Simulation summary

| Crystal | Space group | Case | Theory | Result |
|---|---|---|---|---|
| HfTi7N4 | Amm2 | C substituting for N (site 1 of 3), 1 in 8 | DFT (r2SCAN) | electronic DOS in a window of about ±0.4 eV centered on the Fermi energy 0.471 states/eV per atom |
| orthorhombic Ni3Sn | Pmmn, orthorhombic | (100) facet, 4.2 Å thick layer | DFT (LDA) | work function Φ 4.8 eV |